First-principles data

r²SCAN predicts that Mn₃Ni₁₂Sb(001) in P4/mmm, no. 123 has a work function φ of 4.48 eV.
r2SCAN+rVV10 gives LuPt₂Cu₃(11-22) in P6/mmm, no. 191 a work function φ of 4.38 eV.
r²SCAN predicts that Tb₂TiAl₉(113) in P4/mmm, no. 123 has a work function φ of 4.10 eV.
r²SCAN predicts that the (014) surface of Mn4Pt10ZnGe in P2/m has a work function φ of 5.01 eV.
DFT-LDA gives ThWSi₂(112) in Pnma, no. 62 a work function φ of 4.29 eV.
r²SCAN gives Ti₂Ta₄Nb₅(01-1) in P-1, no. 2 a work function φ of 3.88 eV.
r²SCAN gives the (011) surface of ZrAu4 in Pnma a work function φ of 4.50 eV.
r²SCAN predicts that Li₂CuIn₂(01-12) in R-3m, no. 166 has a work function φ of 3.44 eV.
r²SCAN predicts that the (100) surface of Hf2NbGe2 in P4/mbm has a work function φ of 3.98 eV.
r²SCAN predicts that D022 VAl₃(110) in I4/mmm, no. 139 has a work function φ of 4.08 eV.
r²SCAN predicts that the (113) surface of W5Mo3 in P4/mmm has a work function φ of 4.05 eV.
r²SCAN gives ZrCoBC(110) in P4/nmm, no. 129 a work function φ of 3.86 eV.
GGA-PBEsol predicts that the (210) surface of Ta8Sn in I4/mmm has a work function φ of 4.14 eV.
GGA-PBEsol predicts that HoIn(110) in Pm-3m, no. 221 has a work function φ of 3.69 eV.
r²SCAN predicts that Ca₂Rh₃Zn(11-23) in R-3m, no. 166 has a work function φ of 3.47 eV.
r²SCAN gives Y₃Pt₄Si₄(011) in Immm, no. 71 a work function φ of 3.39 eV.
r²SCAN predicts that Sc₂Pd₅Ge₃(100) in Cmc2₁, no. 36 has a work function φ of 4.32 eV.
r²SCAN gives CaLaPd₄Si₄(113) in P4/mmm, no. 123 a work function φ of 3.85 eV.
r²SCAN predicts that Mg₅Al₂(130) in Ibam, no. 72 has a work function φ of 3.75 eV.
r²SCAN predicts that the (201) surface of Hf2Zr3N4 in C2/m has a work function φ of 3.07 eV.
r²SCAN predicts that Cu₂HfSn(21-30) in P6₃/mmc, no. 194 has a work function φ of 4.71 eV.
r²SCAN gives Fe₃Co₂(110) in I4/mmm, no. 139 a work function φ of 4.89 eV.
r²SCAN predicts that the (10-12) surface of Pu2Sn in P63/mmc has a work function φ of 3.37 eV.
r2SCAN+rVV10 gives Hf₂TaMn₃(21-30) in P6₃/mmc, no. 194 a work function φ of 3.98 eV.
r²SCAN predicts that Zr₅Al₃N(21-30) in P6₃/mcm, no. 193 has a work function φ of 4.46 eV.
r²SCAN predicts that CeB₄(221) in P4/mbm, no. 127 has a work function φ of 3.43 eV.
r²SCAN gives Zr₅InBi₃(11-22) in P6₃/mcm, no. 193 a work function φ of 3.93 eV.
r²SCAN predicts that La₅Te₃(010) in Pnma, no. 62 has a work function φ of 2.90 eV.
r²SCAN gives Ti₃Ir₂In₃(10-10) in P-62m, no. 189 a work function φ of 4.24 eV.
r²SCAN gives the (103) surface of Sc2NiAg in P4/mmm (no spin) a work function φ of 3.39 eV.
r²SCAN predicts that Nb₅Si₂As(001) in I4/mcm, no. 140 has a work function φ of 4.07 eV.
r²SCAN predicts that CdTi₄N₃(10-10) in P6₃/mmc, no. 194 has a work function φ of 3.43 eV.